Calculated properties

## Cu2SeI2 (space group Pmmm)
DFT (LDA) results
E_form: -0.12 eV/atom

## ordered InP0.8As0.2 (space group I-4m2)
WC results
E_form: -0.19 eV/atom

## SnZrTe4, freestanding sheet
DFT (LDA) results
E_form: -0.37 eV/atom

## Al9Fe3Er2 (space group Cmcm)
DFT (PBE) results
E_form: -0.42 eV/atom

## Ti3La4O12 (space group R-3)
DFT (PBE) results
E_form: -3.33 eV/atom

## LiPO2 (space group P4mm)
DFT (r2SCAN) results
remark: doubtful: it includes the strain energy of another functional's geometry
E_form: -1.38 eV/atom

## NbVSe4 (space group P-6m2)
SevenNet-0 (machine-learned potential) results
remark: doubtful: it includes the strain energy of another functional's geometry
E_form: -0.74 eV/atom

## FeBaC2O6 (space group R-3c)
PBE+U results
E_form: -2.24 eV/atom

## ordered CdS0.8Se0.2 (space group Cm)
DFT (r2SCAN) results
E_form: -0.78 eV/atom

## Cu3V3C (space group Fd-3m)
DFT (PBE) results
E_form: -0.12 eV/atom

## Ga5P2As2Sb (space group Imm2)
SCAN results
E_form: -0.32 eV/atom

## SnSi2C3 (space group P3m1)
r2SCAN+rVV10 results
E_form: 0.55 eV/atom

## Al2Sc3BN6 (space group Cm)
DFT (PBEsol) results
E_form: -1.35 eV/atom

## Rb4GeS4 (space group P-43m)
SevenNet-0 (machine-learned potential) results
E_form: -0.99 eV/atom

## CSi5N8 (space group R-3m)
DFT (LDA) results
remark: doubtful: it includes the strain energy of another functional's geometry
E_form: -0.81 eV/atom

## Pt3CuAl4 (space group R3)
PET-OMat-S (machine-learned potential) results
E_form: -0.86 eV/atom

## ordered Ga4P2.5Sb0.5Bi (space group R3m)
PW91 results
E_form: -0.18 eV/atom

## ordered In0.5Al0.5P0.5Sb0.5 (space group P3m1)
PBE+D3(BJ) results
E_form: -0.19 eV/atom

## Sn3Ge2Si (space group Imm2)
PBE+SOC results
remark: doubtful: it includes the strain energy of another functional's geometry
E_form: 0.07 eV/atom

## Al3PAs2 (space group P3m1)
PET-OMat-S (machine-learned potential) results
E_form: -0.52 eV/atom

## NbTaSe5 (space group Pm)
PET-OMAD-S (machine-learned potential) results
E_form: -0.43 eV/atom

## AgZrSiAs (space group P4/nmm)
SevenNet-l3i5 (machine-learned potential) results
E_form: -0.53 eV/atom

## HgMg7S6Se2 (space group Cm)
DFT (PBE) results
E_form: -1.23 eV/atom

## AlScSi (space group P-6m2)
DFT (r2SCAN) results
E_form: -0.50 eV/atom

## ordered Ga0.4Al0.6Sb0.4As0.6 (space group R3m)
PET-MAD-S 1.6 (machine-learned potential) results
E_form: -0.40 eV/atom

## Ag2Se (space group Fm-3m)
DFT (r2SCAN) results
E_form: -0.09 eV/atom
expt.: Ag2Se (P212121): formation enthalpy -9 kcal/mol, or -0.13 eV/atom (298 K)

## Mn12Ho2Sb3P4 (space group P-6)
DFT (PBE) results
E_form: -0.39 eV/atom

## PtS2 (space group Pa-3)
PBE+D3(BJ) results
E_form: -0.24 eV/atom
expt.: PtS2 (P-3m1): formation enthalpy -26.4 kcal/mol (298 K)

## ZrEuC4 (space group C2/m)
DFT (r2SCAN) results
remark: doubtful: it includes the strain energy of another functional's geometry
E_form: -0.25 eV/atom

## Al2PtCo (space group P4/mmm)
DFT (PBEsol) results
E_form: -0.78 eV/atom

## alpha-PbO (space group P4/nmm)
DFT (PBE) results
remark: doubtful: it includes the strain energy of another functional's geometry
E_form: -1.07 eV/atom
expt.: formation enthalpy -217.3 kJ/mol (litharge, 298 K)

## GaAgO2 (space group R3m)
DFT (LDA) results
E_form: -1.22 eV/atom